DFT results

At the r2SCAN+SOC level, AgAl6 [C2/m, No. 12] shows a calculated VBM–CBM gap of 0.00 eV.